Calculated properties

crystal	space group	functional	result
cubic LaPd₄Sn₁₂	Im-3	DFT (r2SCAN)	B_0 80 GPa
monoclinic BiMgO₃	P2₁/c	DFT (r2SCAN)	Bader partial charge averaged over Bi sites 2.27 e; Bader partial charge averaged over Mg sites 1.76 e; Bader partial charge averaged over O sites -1.34 e